anatase TiO2 with 1 Nd for Ti and 1 interstitial H in 16 formula units, lowest arrangement found, stress-free, space group Pm / r2SCAN+rVV10 (remark: not checked against measurements) / effective coordination number (ECoN) of Nd 5.9 / maximum displacement of neodymium atoms from their ideal sites 0.04 Å / maximum displacement of oxygen atoms from their ideal sites 0.68 Å / mean H–X distance (X = bonded atom) 0.971 Å / shortest H–X bond (X = any bonded atom) 0.971 Å / effective coordination number (ECoN) of H 1
tetragonal (P42/nmc) HfO2 with Nd on 6.25% of the cation sites and compensating vacancies on 1.56% of the O sites, clamped to the polar phase's (001) plane at 0% biaxial strain, in its own lowest orientation, one quasi-random Hf30Nd2O63 cell / r2SCAN+rVV10 (remark: the tetragonal cell is distorted, and is tetragonal only on average) / Nd effective coordination number 7.7 / average length of bonds to Nd 2.411 Å / Hf effective coordination number 6.6 / average length of bonds to Hf 2.136 Å / O effective coordination number 3.4 / average length of bonds to O 2.146 Å